hexagonal HfFe6Ge6 (P6/mmm), (10-10) plane strained biaxially by -2.4% | BLYP | net magnetic moment μ: 0.56 μB/atom
CoPt2In3 (P-3m1) | HSEsol | net magnetic moment μ: 0.32 μB/atom
monoclinic BaSr2Co3O6 (C2) | PBEsol | net magnetic moment μ: 0.75 μB/atom
cubic WCo4Al (F-43m) | PBEsol+SOC (remark: doubtful) | net magnetic moment μ: 0.22 μB/atom
BaFePtP2 (F222), -1.5% uniaxial strain along [110] | HSE06 | net magnetic moment μ: 0.00 μB/atom
hexagonal NiCN2 (P63/mmc), same cell size and shape as PbCN2 | mBEEF | net magnetic moment μ: 0.50 μB/atom
tetragonal NpRh2Ge2 (I4/mmm), ε = +4.5% along [001], all other strain components zero | PBEsol+SOC | net magnetic moment μ: 0.74 μB/atom
tetragonal ZnV2O4 (I41/amd), (100) plane strained biaxially by +1% | HSE06 | net magnetic moment μ: 0.00 μB/atom
orthorhombic HfTi2VO8 (C222), (100) plane strained biaxially by +1.6% | LDA | net magnetic moment μ: 0.08 μB/atom
monoclinic Ce4IrSeS2 (P2/m), same cell size and shape as La4IrSeS2 | PBEsol+SOC | net magnetic moment μ: 0.39 μB/atom
cubic Mn3Ga (Pm-3m) | LDA | net magnetic moment μ: 0.95 μB/atom [lab value: Mn3Ga (D0_22, I4/mmm): saturation moment per atom 0.1 μB]
orthorhombic UO2Br (Cmcm), ε = +2.4% along [100], all other strain components zero | B3PW91 | net magnetic moment μ: 0.25 μB/atom